Calculated properties

Crystal & Space group & Case & Functional & Remark & Result & measured \\
\hline
cubic SrTiO$_3$ & - & - & GW (G0W0 from PBE) & - & computed band gap 3.3 eV & band gap 3.25 eV (cubic perovskite) \\
FeCoZnSi & F-43m & - & PET-OMat-S (machine-learned potential) & without LO-TO splitting & top optical phonon 272 cm⁻¹ & - \\
tetragonal ordered GaP$_{0.5}$Sb$_{0.5}$ & No. 115 & +1% biaxial strain in the (001) plane & PBE0 & - & computed smallest direct gap 1.555 eV & - \\
rhombohedral Li$_2$TaNbO$_6$ & No. 148 & - & GGA-PBE & - & lowest optical phonon at the zone centre (negative if imaginary) -113.8 cm⁻¹; mean electronic relative permittivity 5.875; long-wavelength refractive index (mean over directions) 2.424; birefringence (extraordinary less ordinary index) 0.113 & - \\
TiSi & Cmmm & +3% biaxial strain in the (001) plane & PET-OMat-S (machine-learned potential) & without LO-TO splitting & top optical phonon 361 cm⁻¹ & - \\
orthorhombic ScRe$_2$SiC & No. 63 & on the lattice of YRe2SiC & GGA-PBEsol & - & mean distance to the nearest neighbour 2.191 Å; mean distance from the Sc site to its 4 nearest neighbours 2.703 Å & - \\
rhombohedral LiCo$_3$Al$_2$O$_8$ & No. 160 & - & r²SCAN & - & net moment 0.0 μB per atom & - \\
orthorhombic Zr$_2$TiSiO$_8$ & No. 65 & - & GGA-PBE & - & longest distance from Si to its first shell of neighbours 1.855 Å & - \\
Sc$_2$Se$_2$Te & - & ultrathin sheet, -1.5% biaxial strain in its plane & PET-MAD-S 1.6 (machine-learned potential) & - & energy relative to the unstrained cell 3.957 meV/atom; mean in-plane stress, positive in tension -1.636 N/m & - \\
trigonal Al$_4$Te$_2$SeS & No. 156 & on the lattice of Ga4Te2SeS & SCAN & - & mean electron mass 0.42 electron masses & - \\
rhombohedral RbHg$_2$BO$_3$F$_2$ & No. 155 & - & WC & doubtful: it includes the strain energy of another functional's geometry & energy of formation -1.5 eV per atom & - \\
HfZrSn$_2$Se$_8$ & - & ultrathin sheet, +2.4% uniaxial strain in its plane, at right angles to a shortest lattice vector & GGA-PBEsol & - & lattice constant b 13.58 Å; shortest distance from Se to its first shell of neighbours 2.655 Å; longest distance from Se to its first shell of neighbours 2.796 Å & - \\
tetragonal Pb$_2$ScNbO$_6$ & No. 123 & - & GGA-PBEsol & - & volume 13 Å³ per atom & - \\
rhombohedral Sb$_3$As & No. 166 & +3% biaxial strain in the (0001) plane, other dimensions held & GGA-PBE & - & energy relative to the unstrained cell 18.42 meV/atom; mean in-plane stress, positive in tension 3.093 GPa & - \\
trigonal AuCuSn$_2$ & No. 164 & +1.5% uniaxial strain along [1-100] & LDA & - & computed band gap 0.0 eV & - \\
AlB5P6 & P-62m & at 2 GPa & PBE+D3(BJ) & doubtful & density of states within about 0.4 eV of the Fermi level 0.083 states/eV per atom & - \\